Computed values

We ran r2SCAN on Cu2Au3Zn2 (space group C2/m) and found that its colour parameter L* is 88, its a* value is 3, its CIELAB yellow-blue coordinate b* is 12 and its chroma in the CIE L*a*b* colour space is 12.

We ran r2SCAN on LiPd6Pt (space group Fm-3m) and found that its colour parameter L* is 87, its a* value is 4, its CIELAB yellow-blue coordinate b* is 3 and its chroma in the CIE L*a*b* colour space is 5.

When Zr2CAs (space group P6_3/mmc) is calculated with r2SCAN, the colour parameter L* is 70, the a* value is 2, the CIELAB yellow-blue coordinate b* is -1 and the chroma in the CIE L*a*b* colour space is 2.

When Fe2IrPd (space group P4/mmm) is calculated with r2SCAN, the colour parameter L* is 85, the a* value is -3, the CIELAB yellow-blue coordinate b* is -1 and the chroma in the CIE L*a*b* colour space is 3.